First-principles data

r²SCAN predicts that LaNdCu2O2Te2 (P4mm) has an absolute value of eQV_zz/h at the copper nucleus of 3.09 MHz, a frequency of the uppermost Cu NQR line of 1.54 MHz, a principal component of the electric field gradient at the oxygen site of -0.83 ×10²¹ V/m², a η_Q(O) of 0.23, an absolute value of eQV_zz/h at the oxygen nucleus of 0.514 MHz and a frequency of the uppermost O NQR line of 0.153 MHz.

r²SCAN gives AlZrRh₂ (I4/mmm) a stiffness matrix element C11 of 261 GPa, a stiffness matrix element C12 of 163 GPa, a stiffness matrix element C13 of 162 GPa, a stiffness matrix element C33 of 264 GPa, a stiffness matrix element C44 of 89.3 GPa and a stiffness matrix element C66 of 129 GPa.

r2SCAN+rVV10 gives La₆Si₂SbTe₃ (C2/m) a 5d orbital population per La atom (occupied states) of 2.0, a centroid of the occupied La 5d PDOS (E_F = 0) of -2.44 eV, a 4f orbital population per La atom (occupied states) of 0.1, a centroid of the occupied La 4f PDOS (E_F = 0) of -1.78 eV, a 3p orbital population per Si atom (occupied states) of 3.1 and a centroid of the occupied Si 3p PDOS (E_F = 0) of -1.20 eV.

r2SCAN+U predicts that SrZnCo2F8 (P2/m) has a Co–F nearest-neighbor distance of 2.00 Å, a Zn–F nearest-neighbor distance of 2.01 Å and a Sr–F nearest-neighbor distance of 2.35 Å.